DFT results

- Si0.5Ge0.5(100)-p(2×2) (clean, asymmetric-dimer model), N atom (bonded to 2 H and N, and to Si of the surface) of intact adsorbed N2H4, coverage 0.82 × 10¹⁴ cm⁻²: r2SCAN ΔSCF on r2SCAN+rVV10 geometries (remark: not checked against measurements; one random arrangement of the alloy) core-level N 1s binding-energy shift (relative to N bonded to 2 H and N in gaseous N2H4) 1.03 eV, initial-state part of the N 1s shift (relative to N bonded to 2 H and N in gaseous N2H4) 3.95 eV, final-state (screening) part of the N 1s shift (relative to N bonded to 2 H and N in gaseous N2H4) -2.92 eV
- Si(001)–Si4O5N2 interface, N atom (bonded to 1 H at 1.03 Å and 3 Si at 1.79 to 1.90 Å; bonded to the added H; 0.5 Å into the amorphous Si4O5N2 from the interface) at a regular Si-Si bond with added 2 H (charge +2; 0.6 Å into the Si from the interface) in a stack: r2SCAN ΔSCF on HSE06 geometries (remark: atoms' shifts narrowly missed their lab check; one small model of the interface) core-level N 1s binding-energy shift (relative to the mean line inside the amorphous Si4O5N2 without the defect) 2.02 eV
- clean W(110), N atom (bonded to 2 C and Si, and to W of the surface; one of 3 alike) of intact adsorbed SiH(NMe2)3, coverage 0.88 × 10¹⁴ cm⁻²: RPBE ΔSCF on r2SCAN+rVV10 geometries (remark: not checked against measurements; at best metastable, as a reacted form is lower) core-level N 1s binding-energy shift (relative to N bonded to 2 C and Si in gaseous SiH(NMe2)3, after adding the adsorbate-free surface's work function) 0.28 eV
- clean (10-10)-oriented AlN surface, N atom (bonded to 2 C and Hf) of adsorbed HfCp(NMe2)3 (with a ligand detached from its metal), coverage 0.59 × 10¹⁴ cm⁻²: r2SCAN ΔSCF on r2SCAN+rVV10 geometries (remark: its lab check passed, but had no case like this; partly dissociated, with a bond stretched by over 18%; at best metastable, as a reacted form is lower) core-level N 1s binding-energy shift (relative to the substrate's own line) 1.96 eV, initial-state part of the N 1s shift (relative to the substrate's own line) 1.55 eV, final-state (screening) part of the N 1s shift (relative to the substrate's own line) 0.41 eV
- clean (-111)-oriented monoclinic ZrO2 surface, N atom (bonded to 2 C and Ta, and to Zr of the surface; one of 2 alike) of intact adsorbed Ta(NMe2)5, coverage 0.75 × 10¹⁴ cm⁻²: PBEsol ΔSCF on r2SCAN+rVV10 geometries (remark: not checked against measurements; partly dissociated, with a bond stretched by over 18%) core-level N 1s binding-energy shift (relative to N bonded to 2 C and Ta in gaseous Ta(NMe2)5, a mean over 5 such atoms) -0.25 eV
- Ir(111)-(2×2) with 0.25 ML of O in fcc sites, N atom (bonded to 2 C and Hf; N-C 1.45 Å, N-Hf 2.09 Å) of intact adsorbed HfCp(NMe2)3, coverage 0.98 × 10¹⁴ cm⁻²: RPBE ΔSCF on r2SCAN+rVV10 geometries (remark: not checked against measurements; the hole is probably overscreened in this small cell; a charge-transfer final state, so the main line may lie higher) core-level N 1s binding-energy shift (relative to N bonded to 2 C and Hf in gaseous HfCp(NMe2)3, a mean over 3 such atoms, after adding the adsorbate-free surface's work function) 0.03 eV
- nitrided SiO2/4H-SiC(11-20), N atom (bonded to 1 C at 1.55 Å and 2 Si at 1.78 to 1.80 Å; bonded to the added C; 0.9 Å into the 4H-SiC from the interface) at C on Si's site (charge 0; 0.9 Å into the 4H-SiC from the interface) in a stack: HSE06 ΔSCF (remark: atoms' shifts narrowly missed their lab check; one small model of the interface) core-level N 1s binding-energy shift (relative to the same atom without the defect) 0.35 eV
- hydroxylated α-Al2O3(0001), with 15.3 bridging OH per nm², N atom (bonded to 3 C and Al) of intact adsorbed AlH3(NMe3), coverage 0.73 per nm²: HSE06 ΔSCF on r2SCAN+rVV10 geometries (remark: not checked against measurements) core-level N 1s binding-energy shift (relative to N bonded to 3 C and Al in gaseous AlH3(NMe3)) -1.65 eV
- amorphous HfO2 with 6.7 OH groups/nm², N atom (bonded to 2 C and Al, and to Hf of the surface) of intact adsorbed Al(NMe2)3, coverage 0.84 × 10¹⁴ cm⁻²: HSE06 ΔSCF on r2SCAN+rVV10 geometries (remark: not checked against measurements; one small patch, and a learned potential made the glass; at best metastable, as a reacted form is lower) core-level N 1s binding-energy shift (relative to N bonded to 2 C and Al in gaseous Al(NMe2)3) -0.48 eV
- clean (100)-oriented TiN surface, N atom (bonded to 2 C and Sn, and to Ti of the surface) of intact adsorbed Sn(NMe2)4, coverage 0.86 × 10¹⁴ cm⁻²: PBEsol ΔSCF on r2SCAN+rVV10 geometries (remark: not checked against measurements; at best metastable, as a reacted form is lower) core-level N 1s binding-energy shift (relative to N bonded to 2 C and Sn in gaseous Sn(NMe2)4, after adding the adsorbate-free surface's work function) -0.94 eV
- N-incorporated SiO2 on Si(001), N atom (bonded to 3 Si at 1.73 to 1.77 Å; 2.8 Å from the defect's centre; 0.3 Å into the amorphous SiO2 from the interface) at a regular Si-Si bond with added S (charge 0; 0.9 Å into the Si from the interface) in a stack: PBEsol ΔSCF on HSE06 geometries (remark: atoms' shifts narrowly missed their lab check; one small model of the interface) core-level N 1s binding-energy shift (relative to the same atom without the defect) -0.11 eV, initial-state part of the N 1s shift (relative to the same atom without the defect) -0.11 eV, final-state (screening) part of the N 1s shift (relative to the same atom without the defect) 0.00 eV
- gaseous nitrosyl fluoride (FNO), N atom (bonded to O and F), isolated, in vacuum: all-electron r2SCAN ΔSCF on r2SCAN+rVV10 geometries core-level N 1s binding-energy shift (relative to N bonded to 3 H in gaseous NH3) 7.52 eV